Simulation summary

We ran DFT-r2SCAN on neutral V_Am in fluorite-type AmO2 (Am-rich case, periodic cell with 24 atoms) (remark: doubtful: it includes the strain energy of another functional's geometry) and found that its ΔEf is 11.08 eV. When a neutral Au vacancy (next to 6 Au, 4 Fr and 4 Rb) in FrRb2Au3 (space group P4/mmm) (24-atom cell, from the pure elements) is calculated with DFT-r2SCAN, the ΔEf is 0.40 eV.